| Crystal | System | Functional | Remark | Result |
|---|---|---|---|---|
| Al–N bond cleavage in Al(OH)2(H2O)-NHAl(OH)2(H2O) (a cluster model of AlN) by NH3 in aqueous solution | microsolvated by 3 extra waters, 1 mol/L etchant, metal binds the entering ligand first | ωB97M-V/C-PCM//B3LYP-D4 | this method missed its lab check; includes the metal's uptake of water; the metal may hold too few waters; forms with a further bridge, which can be much lower, were left out | ΔG of the intermediate vs. separated reactants (bond intact, new ligand other than H2O on the metal, 25 °C) -21.2 kJ/mol; ΔG_TS2 relative to the free reactants (Al-N breaking, T = 25 °C) 26.2 kJ/mol; Gibbs free energy change from the separated reactants to the product complex at 25 °C -64.8 kJ/mol |
| the aqueous cleavage of the Si-C bond of SiF3-CH3 (a cluster model of a low-k organosilicate) by water | 1 further explicit water, in pure water, associative path | ωB97M-V/C-PCM//B3LYP-D4 | this method missed its lab check | ΔG(INT) vs. separated reactants (adduct, 25 °C) 32.3 kJ/mol; Gibbs free energy of TS2 (Si–C bond cleavage with 2 H transfers) relative to the separated reactants at 25 °C 171.8 kJ/mol |
| the aqueous cleavage of the Si-O bond of Si(OSiH3)2(CH3)-OSiH3 (a cluster model of a low-k organosilicate) by H3PO4 | 3 further explicit waters, etchant at 1 mol/L, associative path | LC-ωPBE-D3(BJ)/SMD//B3LYP-D4 | this method missed its lab check | ΔG(INT) vs. separated reactants (adduct, 25 °C) 75.9 kJ/mol |
| wet-chemical step in which aqueous HF2⁻ breaks the Si-Br bond on post-halogen-etch silicon (modeled as the cluster Si(SiH3)3-Br) | no extra explicit H2O, [etchant] = 1 M, associative mechanism | ωB97M-V/SMD//B3LYP-D4 | this method missed its lab check; with so few waters the separated reactants lie too high, so the etchant seems too reactive | ΔG(INT) vs. separated reactants (adduct, 25 °C) -33.0 kJ/mol; Gibbs free energy change from the separated reactants to the product complex at 25 °C -44.4 kJ/mol |
| Br2-induced oxidation in water of the Ga–P linkage in a Ga(OH)2(H2O)–PH2 cluster representing GaP | explicit solvation by 3 extra waters, 1 molar etchant, oxidation in more than one elementary step | PBE0-D3(BJ)/SMD//B3LYP-D4 | this method missed its lab check; includes the metal's uptake of water; the metal may hold too few waters | Gibbs energy of the intermediate relative to the separated reactants (with the bond whole and no new group other than water on the metal after the oxidant has split, 25 °C) -158.8 kJ/mol |
| the aqueous cleavage of the Y-O bond of YF2(H2O)-OY(OH)2(H2O) (a cluster model of Y2O3) by HCl | 3 further explicit waters, etchant at 1 mol/L, its parts already together, a path on which the metal first binds the new group | ωB97M-V/C-PCM//B3LYP-D4 | this method missed its lab check; includes the metal's uptake of water; the metal may hold too few waters; forms with a further bridge, which can be much lower, were left out | ΔG of the intermediate vs. separated reactants (bond intact, new ligand other than H2O on the metal, 25 °C) -229.2 kJ/mol; Gibbs free energy change from the separated reactants to the product complex at 25 °C -176.3 kJ/mol |